Relaxed structures from a DFT study of S on O's site next to W on Hf's site in HfO2 (P21/c)

They can include metastable forms and reference structures, such as a clean host or a free molecule. Learned potentials proposed many of the starting structures, and made any amorphous part.

A periodic cell (Hf47O95SW, charge +2), relaxed in r2SCAN:
144
Lattice="-4.2421 10.3633 -5.2226 4.2421 10.3633 5.2226 11.0983 -5.1817 -5.2226" pbc="T T T"
Hf 7.75 7.611 -8.957
O 6.24 6.302 -7.882
O 6.63 9.156 -7.767
O 6.67 3.932 -7.611
O 8.461 1.762 -6.98
O 3.388 6.886 -7.02
Hf 5.092 7.989 -6.762
Hf -0.009 8 -6.739
S 8.195 7.228 -6.443
Hf 7.298 0.202 -6.299
W 7.137 5.212 -6.251
Hf 2.195 5.387 -6.313
Hf 2.19 10.561 -6.304
Hf 7.344 10.586 -6.328
O 9.042 -0.84 -6.053
O 8.81 4.408 -6.113
O 3.919 9.484 -6.058
O 9.187 9.657 -6.113
O 3.917 4.281 -6.007
O -1.203 9.506 -6.007
O 5.705 6.372 -5.382
O 10.83 -3.832 -5.304
O 10.849 1.33 -5.336
O 5.729 1.357 -5.312
O 0.635 6.519 -5.329
O 10.864 6.53 -5.315
O 0.621 11.688 -5.317
O 5.751 11.685 -5.343
O 10.883 11.719 -5.322
O 6.251 3.862 -5.111
O 1.114 9.033 -5.109
O 6.195 8.993 -5.121
O 8.008 0.803 -4.373
O 2.918 6.031 -4.39
O 2.939 11.207 -4.412
O 8.034 11.189 -4.398
O 7.84 5.768 -4.262
O -2.199 11.234 -4.335
Hf 9.731 15.316 -4.165
Hf 9.764 -0.206 -4.14
Hf 4.6 4.952 -4.081
Hf 9.738 4.984 -4.091
Hf 4.665 10.128 -4.14
Hf -0.458 10.165 -4.123
Hf 9.779 10.163 -4.149
Hf 6.886 2.341 -3.653
Hf 11.971 2.386 -3.709
Hf 6.898 7.535 -3.724
Hf 1.759 7.57 -3.699
Hf 12.002 7.553 -3.68
Hf 1.797 12.735 -3.726
Hf 6.85 12.725 -3.717
Hf 12.006 12.715 -3.698
O 8.647 3.363 -3.48
O 8.628 8.582 -3.492
O 8.635 -1.793 -3.448
O 3.47 3.424 -3.402
O -1.642 8.649 -3.399
O 3.483 8.627 -3.431
O -1.585 13.781 -3.392
O 3.518 13.795 -3.448
O 8.63 13.77 -3.432
O 5.295 1.233 -2.7
O 10.421 1.267 -2.728
O 5.285 6.438 -2.736
O 10.387 6.431 -2.725
O 0.161 6.468 -2.707
O 5.292 11.603 -2.728
O 10.417 11.627 -2.718
O 0.188 11.655 -2.701
O 5.303 16.793 -2.719
O 5.807 -1.272 -2.5
O 0.683 3.943 -2.501
O 5.787 3.907 -2.505
O 10.898 3.947 -2.52
O 0.673 9.126 -2.501
O 5.805 9.085 -2.513
O 10.903 9.111 -2.507
O 5.814 14.279 -2.506
O 0.783 14.354 -2.532
O 2.477 1.723 -1.764
O 7.607 1.731 -1.779
O 12.691 1.782 -1.789
O 2.487 6.916 -1.794
O 7.598 6.937 -1.804
O 12.705 6.929 -1.783
O 2.481 12.116 -1.785
O 7.576 12.07 -1.806
O 2.511 17.303 -1.801
Hf -0.883 7.951 -1.554
Hf -0.893 2.811 -1.526
Hf 4.216 2.79 -1.504
Hf 9.349 2.791 -1.528
Hf 4.224 7.978 -1.529
Hf 9.328 7.995 -1.527
Hf 9.252 13.098 -1.517
Hf 4.23 13.169 -1.522
Hf -0.642 13.267 -1.496
Hf 1.312 0.212 -1.058
Hf 1.333 5.399 -1.082
Hf 6.446 5.393 -1.105
Hf 11.539 5.4 -1.093
Hf 6.409 10.55 -1.085
Hf 1.338 10.58 -1.08
Hf 1.373 15.814 -1.088
O 8.184 4.336 -0.853
O 3.049 4.319 -0.802
O 13.283 4.341 -0.836
O 3.042 9.495 -0.813
O 8.167 9.518 -0.834
O 3.08 14.708 -0.82
O 4.865 6.507 -0.117
O 9.978 6.526 -0.115
O 4.849 11.688 -0.107
O 0.256 3.848 0.101
O 5.366 3.838 0.098
O 10.481 3.839 0.1
O 0.105 9.04 0.069
O 5.355 9.021 0.111
O 10.468 9.031 0.109
O 0.329 14.232 0.116
O 5.37 14.195 0.114
O 0.232 19.397 0.162
O 2.049 6.032 0.835
O 7.175 6.037 0.807
O 12.272 6.019 0.819
O 2.048 11.199 0.834
O 7.165 11.219 0.813
O 2.091 16.427 0.829
Hf 3.792 4.978 1.081
Hf 8.903 4.969 1.077
Hf 3.783 10.142 1.099
Hf 8.889 10.145 1.09
Hf 3.809 15.32 1.087
Hf 6.007 7.557 1.515
Hf 11.107 7.553 1.523
Hf 5.988 12.717 1.534
O 2.604 8.626 1.783
O 7.729 8.639 1.8
O 2.628 13.806 1.788
O 4.429 6.459 2.501
O 4.416 11.619 2.518
O 4.917 9.116 2.74
Hf 3.35 7.986 3.694

A periodic cell (Hf47O95SW, charge +1, net moment 1 μB), relaxed in r2SCAN:
144
Lattice="-4.2421 10.3633 -5.2226 4.2421 10.3633 5.2226 11.0983 -5.1817 -5.2226" pbc="T T T"
Hf 7.726 7.582 -8.945
O 6.19 6.539 -7.9
S 6.92 4.03 -7.67
O 6.672 9.143 -7.73
O 8.554 1.648 -7.093
O 3.386 6.913 -7.021
O 8.445 6.951 -6.941
Hf 5.09 8.02 -6.761
Hf 5.003 2.795 -6.683
Hf -0.018 7.995 -6.742
Hf 7.312 0.231 -6.328
Hf 2.199 5.413 -6.309
Hf 2.19 10.589 -6.313
Hf 7.313 10.589 -6.311
W 7.41 5.621 -6.14
O 9.023 -0.873 -6.03
O 3.904 4.316 -5.991
O 8.998 4.4 -5.99
O -1.185 9.521 -6.048
O 3.916 9.525 -6.04
O 9.032 9.482 -6.03
O 10.883 11.641 -5.38
O 10.841 -3.846 -5.331
O 10.85 1.341 -5.348
O 5.736 1.353 -5.337
O 0.631 6.513 -5.334
O 5.823 6.535 -5.308
O 10.835 6.522 -5.32
O 0.619 11.696 -5.324
O 5.744 11.707 -5.335
O 1.12 9.031 -5.113
O 6.221 9.039 -5.105
O 6.236 3.902 -5.027
O 8.054 0.903 -4.437
O 2.947 6.069 -4.411
O -2.201 11.213 -4.375
O 2.924 11.223 -4.408
O 8.061 11.232 -4.411
O 8.038 6.042 -4.33
Hf 9.709 15.374 -4.226
Hf 9.761 -0.194 -4.143
Hf 4.653 4.957 -4.091
Hf 9.824 4.952 -4.092
Hf -0.458 10.149 -4.137
Hf 9.775 10.145 -4.139
Hf 4.644 10.158 -4.14
Hf 12.071 12.601 -3.829
Hf 6.876 2.4 -3.689
Hf 11.989 2.366 -3.704
Hf 1.76 7.565 -3.7
Hf 11.998 7.561 -3.692
Hf 1.765 12.732 -3.701
Hf 6.878 12.745 -3.711
Hf 6.845 7.627 -3.628
O -1.553 8.552 -3.494
O 8.586 -1.697 -3.414
O 3.483 3.454 -3.404
O 8.608 3.469 -3.416
O 3.488 8.639 -3.42
O 8.599 8.636 -3.415
O -1.631 13.801 -3.393
O 3.497 13.796 -3.442
O 8.598 13.83 -3.414
O 10.443 11.614 -2.76
O 5.301 1.264 -2.721
O 10.409 1.276 -2.727
O 0.2 6.431 -2.723
O 5.296 6.448 -2.711
O 10.408 6.441 -2.708
O 0.17 11.624 -2.709
O 5.299 11.614 -2.729
O 5.304 16.811 -2.716
O 5.795 -1.248 -2.497
O 0.691 3.92 -2.496
O 5.784 3.93 -2.459
O 10.922 3.931 -2.5
O 0.678 9.115 -2.489
O 5.79 9.111 -2.491
O 10.913 9.103 -2.504
O 0.693 14.28 -2.506
O 5.804 14.295 -2.503
O 2.491 1.726 -1.782
O 7.609 1.743 -1.789
O 12.73 1.721 -1.803
O 2.495 6.913 -1.791
O 7.598 6.939 -1.762
O 12.721 6.913 -1.796
O 2.492 12.093 -1.795
O 7.58 12.083 -1.803
O 2.491 17.297 -1.784
Hf -0.899 2.812 -1.531
Hf 4.218 2.804 -1.505
Hf 9.332 2.811 -1.517
Hf -0.905 7.983 -1.549
Hf 4.205 7.986 -1.512
Hf 9.336 8.005 -1.506
Hf -0.83 13.201 -1.501
Hf 4.241 13.153 -1.537
Hf 1.322 0.2 -1.085
Hf 1.322 5.402 -1.091
Hf 6.437 5.4 -1.07
Hf 11.523 5.413 -1.097
Hf 1.323 10.583 -1.085
Hf 6.421 10.572 -1.074
Hf 1.37 15.731 -1.135
O 3.041 4.315 -0.802
O 8.172 4.339 -0.814
O 13.255 4.322 -0.841
O 3.042 9.506 -0.812
O 8.164 9.521 -0.814
O 3.097 14.672 -0.847
O 4.859 6.516 -0.108
O 9.964 6.533 -0.102
O 4.859 11.692 -0.103
O 0.236 19.336 0.043
O 0.238 3.845 0.108
O 5.353 3.844 0.126
O 10.477 3.858 0.108
O 0.219 9.026 0.109
O 5.356 9.027 0.106
O 10.472 9.046 0.113
O 0.269 14.201 0.097
O 5.391 14.193 0.111
O 2.051 6.032 0.816
O 7.164 6.026 0.842
O 12.266 6.079 0.8
O 2.043 11.209 0.825
O 7.178 11.232 0.815
O 2.117 16.308 0.765
Hf 3.776 4.96 1.085
Hf 8.9 4.967 1.096
Hf 3.782 10.147 1.091
Hf 8.9 10.156 1.094
Hf 3.848 15.295 1.081
Hf 6.004 7.563 1.517
Hf 11.097 7.584 1.532
Hf 6.004 12.725 1.539
O 2.617 8.622 1.787
O 7.737 8.632 1.791
O 2.635 13.799 1.785
O 4.44 6.43 2.483
O 4.426 11.612 2.509
O 4.929 9.109 2.7
Hf 3.364 7.973 3.676

A periodic cell (Hf47O95SW, net moment 2 μB), relaxed in r2SCAN:
144
Lattice="-4.2421 10.3633 -5.2226 4.2421 10.3633 5.2226 11.0983 -5.1817 -5.2226" pbc="T T T"
Hf 7.735 7.562 -8.895
O 6.103 6.451 -7.921
O 6.63 3.973 -7.727
O 6.626 9.156 -7.741
O 8.52 1.734 -7.027
O 3.338 6.941 -7.008
O 8.267 7.153 -6.903
Hf 5.093 2.835 -6.756
Hf -0.03 8.002 -6.732
Hf 5.065 8.034 -6.748
S 9.213 4.679 -6.572
Hf 7.31 0.229 -6.312
Hf 2.188 5.401 -6.32
W 7.114 5.52 -6.31
Hf 2.179 10.593 -6.312
Hf 7.307 10.598 -6.315
O 9.043 -0.851 -6.053
O -1.165 9.561 -6.06
O 9.072 9.591 -6.063
O 3.907 4.325 -6.034
O 3.915 9.54 -6.046
O 10.839 -3.851 -5.313
O 10.895 1.275 -5.342
O 5.741 1.37 -5.33
O 0.62 6.514 -5.347
O 5.61 6.584 -5.286
O 10.884 6.584 -5.286
O 0.613 11.692 -5.318
O 5.73 11.719 -5.344
O 10.858 11.721 -5.324
O 6.241 3.904 -5.144
O 1.134 9.035 -5.125
O 6.234 9.059 -5.118
O 7.954 6.012 -4.471
O 8.051 0.876 -4.419
O 2.913 6.012 -4.399
O 2.933 11.231 -4.411
O 8.033 11.225 -4.398
O -2.213 11.18 -4.338
Hf 9.768 -0.216 -4.141
Hf 4.643 4.967 -4.125
Hf 9.78 5.01 -4.116
Hf -0.479 10.116 -4.089
Hf 4.657 10.162 -4.138
Hf 9.774 10.173 -4.131
Hf 9.764 15.326 -4.137
Hf 6.877 2.397 -3.715
Hf 12.002 2.37 -3.699
Hf 1.789 7.564 -3.735
Hf 6.852 7.581 -3.697
Hf 11.994 7.573 -3.696
O -1.462 8.381 -3.656
Hf 1.752 12.728 -3.688
Hf 6.867 12.745 -3.7
Hf 12.029 12.736 -3.719
O 8.607 3.479 -3.486
O 8.607 8.623 -3.456
O 8.581 -1.723 -3.44
O 3.484 3.44 -3.419
O 3.518 8.613 -3.448
O -1.619 13.776 -3.434
O 3.484 13.812 -3.428
O 8.588 13.812 -3.438
O 0.255 6.359 -2.757
O 5.3 1.263 -2.724
O 10.41 1.284 -2.741
O 5.294 6.434 -2.701
O 10.399 6.448 -2.721
O 0.203 11.625 -2.709
O 5.297 11.62 -2.724
O 10.433 11.636 -2.714
O 5.286 16.803 -2.73
O 5.789 -1.245 -2.505
O 0.691 3.895 -2.492
O 5.798 3.925 -2.509
O 10.911 3.945 -2.504
O 0.756 9.062 -2.52
O 5.799 9.112 -2.498
O 10.907 9.117 -2.499
O 0.665 14.283 -2.488
O 5.792 14.292 -2.505
O 2.486 1.748 -1.769
O 7.608 1.752 -1.82
O 12.709 1.766 -1.782
O 2.494 6.91 -1.786
O 7.615 6.91 -1.819
O 12.71 6.923 -1.784
O 2.499 12.078 -1.786
O 7.607 12.101 -1.795
O 2.482 17.294 -1.768
Hf -0.747 7.781 -1.61
Hf -0.887 2.794 -1.514
Hf 4.237 2.786 -1.52
Hf 9.339 2.818 -1.54
Hf 4.216 7.986 -1.515
Hf 9.333 7.999 -1.529
Hf -0.939 13.177 -1.5
Hf 4.22 13.159 -1.531
Hf 1.328 0.215 -1.072
Hf 1.381 5.34 -1.083
Hf 6.433 5.401 -1.089
Hf 11.549 5.404 -1.08
Hf 1.299 10.568 -1.082
Hf 6.439 10.587 -1.085
Hf 1.314 15.751 -1.083
O 3.088 4.312 -0.805
O 8.167 4.334 -0.834
O 13.282 4.333 -0.818
O 3.044 9.506 -0.821
O 8.165 9.51 -0.821
O 3.052 14.683 -0.838
O 4.859 6.513 -0.098
O 9.972 6.532 -0.116
O 4.863 11.691 -0.107
O 0.252 3.827 0.116
O 5.376 3.84 0.115
O 10.468 3.855 0.106
O 0.23 8.993 0.119
O 5.358 9.023 0.113
O 10.473 9.046 0.106
O 0.231 14.228 0.114
O 5.357 14.193 0.104
O 0.255 19.394 0.118
O 2.072 6.012 0.838
O 7.169 6.045 0.815
O 12.272 6.038 0.828
O 2.046 11.199 0.83
O 7.172 11.217 0.824
O 2.016 16.307 0.841
Hf 3.806 4.955 1.109
Hf 8.892 4.966 1.086
Hf 3.783 10.148 1.087
Hf 8.9 10.149 1.09
Hf 3.786 15.294 1.06
Hf 6.001 7.56 1.533
Hf 11.099 7.561 1.522
Hf 6 12.732 1.533
O 2.63 8.618 1.79
O 7.73 8.63 1.793
O 2.645 13.774 1.782
O 4.428 6.434 2.511
O 4.429 11.607 2.513
O 4.928 9.111 2.732
Hf 3.356 7.996 3.704
